With BLYP, we obtain for Fe₉PdPt₂ in P4/mmm, #123 (biaxial ε_∥ = +4.5%, (100) plane) a calculated band gap of 0.0 eV.
With PBEsol, we obtain for AlNi₆Pd in P4/mmm, #123 (biaxial ε_∥ = +1.6%, (001) plane) a strain normal to the (001) plane of -2.080 %.